Computed values

We ran r2SCAN meta-GGA on Ti3NbFe4 [P4/mmm, No. 123] and found that its reflectance at 450 nm is 48 %, its reflectance at 550 nm is 49 %, its reflectance at 633 nm is 52 % and its reflectance at 650 nm is 52 %.

We ran HSE06 hybrid DFT on Ag2PdCr2O6 [C2/m, No. 12] and found that its calculated E_g is 2.28 eV.

When CsScCl3 [P6_3/mmc, No. 194] is calculated with r2SCAN+rVV10, the saturation magnetic polarisation J_s is 0.016 T and the spin polarisation P(E_F) is 45 %.

When C15H12N2O3 [P21] is calculated with r2SCAN+rVV10, the DOS effective mass m_d* of the conduction band is 6.3 m_e, the conduction band effective density of states N_c at 300 K is 4e+20 cm⁻³, the energy distance from the lowest conduction band to the next is 0.00 eV, the effective mass of holes is 18 m_e, the hole DOS effective mass is 12 m_e and the effective DOS N_v (T = 300 K) is 1.1e+21 cm⁻³.

We ran r2SCAN meta-GGA on Ba8Ga10O5(BO3)12 [P-1, No. 2] and found that its 2p-projected electron count per B site in the occupied bands is 1.0, its mean energy of the filled boron 2p states measured from the valence band edge is -4.24 eV, its 2p-projected electron count per O site in the occupied bands is 5.0 and its mean energy of the filled oxygen 2p states measured from the valence band edge is -2.56 eV.

We ran r2SCAN+rVV10 on Sr2InSbSe5 [Cmc2_1, No. 36] and found that its 5s-projected electron count per In site in the occupied bands is 1.0, its mean energy of the filled indium 5s states measured from the valence band edge is -6.48 eV, its 5p-projected electron count per In site in the occupied bands is 1.6, its 5s-projected electron count per Sb site in the occupied bands is 1.9, its mean energy of the filled antimony 5s states measured from the valence band edge is -8.20 eV and its 5p-projected electron count per Sb site in the occupied bands is 2.4.

When Li2Sn3Br8 [C2/m, No. 12] is calculated with r2SCAN+rVV10, the m_e* along b is 0.36 m_e, the electron effective mass at 4° from the c axis is 0.50 m_e and the effective mass of electrons at an angle of 4° to the normal of the (100) plane is 2.0 m_e.

When Ta3CSb [Cmcm, No. 63] is calculated with r2SCAN meta-GGA, the Fermi-level density of states is 0.42 per eV per atom.